Computed values

compound; space group; system; theory; result
Cr1 P4 Ta1; Cm; -; r2SCAN; net moment 0.0 μB per atom
Eu1 I2 O6; C2/c; -; HSE06; theoretical least direct gap 0.95 eV
B4 Ca5 Ni15; P6₃/mmc; -; r2SCAN; "shear modulus 63.5 GPa; Young's modulus 164 GPa; Poisson ratio 0.29; density 6.13 g/cm³; hydrostatic bulk modulus 130 GPa; universal anisotropy index 0.07"
Ce1 Fe2 H6; P6/mmm; -; r2SCAN; "nearest neighbours (Fe–H) 1.70 Å; nearest neighbours (Ce–H) 2.48 Å"
Ca3 Pt1 Sb2; Pnma; -; r2SCAN+rVV10; energy of formation -1.2 eV per atom
Eu1 Ru2 Si2; I4/mmm; -; r2SCAN; "resistivity times mean free path along worst axis 19.3 ×10⁻¹⁶ Ω m²; spin polarisation of current 2 %"
Br8 Hg2 Ru1; P1̄; -; r2SCAN+rVV10; "nearest neighbours (Ru–Br) 2.47 Å; nearest neighbours (Hg–Br) 2.67 Å"
Cd1 Cl4 K2; Pbam; -; r2SCAN+rVV10; "electron density of states mass 0.48 m_e; effective density of conduction states at 300 K 8.4e+18 per cm³; distance to the next conduction band 0.73 eV; hole mass 3.2 m_e; hole density of states mass 3.6 m_e; effective density of valence states at 300 K 1.7e+20 per cm³"
Mg1 Sr12 Zn6; Im3̄; -; r2SCAN; site moments (Mg) 0.33 μB
Br8 In1 Np1 Pb2; P2/m; -; r2SCAN+rVV10 shifted to the HSE06 gap; "refractive index at 589 nm (at 33° from c) 2.09; refractive index at 589 nm (at 32° from a) 2.11; refractive index at 589 nm (along b) 2.15"
As4 La2 Ni3 Ru1; P4̄m2; 99Ru Mössbauer resonance; r2SCAN; "isomer shift against Ru metal (Ru) -0.55 mm/s; quadrupole coupling (Ru) -0.60 mm/s; field gradient Vzz (Ru) -7.77 ×10²¹ V/m²; field gradient's asymmetry (Ru) 0.00"
Ag1 Au5; Amm2; -; r2SCAN; "field gradient Vzz (Ag) 2.31 ×10²¹ V/m²; field gradient's asymmetry (Ag) 0.46"